Task: estimate the PBEsol ΔSCF on r2SCAN geometries result for a nearest-neighbor W_Hf–Y_Hf pair in ordered Hf0.5Zr0.5O2 in Pc (polar orthorhombic phase, Hf and Zr in alternate (001) planes, charge +1, atom: O with 1 W at 1.82 Å, 1 Zr at 2.36 Å and 1 Y at 2.40 Å, 1.8 Å from the defect) (remark: such values missed their lab check).
Answer: core-level O 1s binding-energy shift (relative to the same site in the perfect crystal) 1.08 eV and core-level O 1s binding-energy shift (relative to the mean over O's sites in the perfect crystal) 0.85 eV

Task: estimate the r2SCAN ΔSCF on HSE06 geometries result for an O atom (bonded to 1 Si at 1.64 Å, 1 Zr at 2.18 Å and 1 Hf at 2.27 Å; 2.9 Å from the defect's centre; 0.1 Å into the orthorhombic Hf0.5Zr0.5O2 from the interface) at an O vacancy with added Cl (charge -1; 0.1 Å into the amorphous SiO2 from the interface) in a stack of orthorhombic Hf0.5Zr0.5O2(100) on amorphous SiO2 (remark: atoms' shifts narrowly missed their lab check; one small model of the interface; the alloy is an ordered stand-in; includes a wider rearrangement of the stack; atoms move off their sites).
Answer: core-level O 1s binding-energy shift (relative to the mean line inside the orthorhombic Hf0.5Zr0.5O2 without the defect) 0.39 eV

Task: estimate the PBEsol ΔSCF on r2SCAN geometries result for F on O's site next to a vacancy of Ge in alpha-quartz GeO2 in P3121 (charge -1, atom: O with 1 O at 1.48 Å and 1 Ge at 1.82 Å, part of the defect) (remark: such values missed their lab check; less sure, as charge may have moved towards the hole).
Answer: core-level O 1s binding-energy shift (relative to the perfect crystal) 0.64 eV

Task: estimate the r2SCAN ΔSCF result for an O atom (bonded to 1 Al at 1.78 Å, 1 Hf at 2.10 Å and 1 Zr at 2.22 Å; bonded to the added Al; 3.7 Å into the orthorhombic Hf0.5Zr0.5O2 from the electrode's outer plane that the polarization points away from) at Al on Zr's site (3.1 Å into the orthorhombic Hf0.5Zr0.5O2 from the electrode's outer plane that the polarization points away from) in a stack of orthorhombic Hf0.5Zr0.5O2 sandwiched between two TiN(111) electrodes with 5.6 extra O/nm² (remark: atoms' shifts narrowly missed their lab check; one small model of the interface; the oxide has a head-to-head domain wall; the shift's zero is unsure by a few tenths of an eV).
Answer: core-level O 1s binding-energy shift (relative to the mean line 3 to 5.5 Å from the metal in the orthorhombic Hf0.5Zr0.5O2 without the defect) -0.35 eV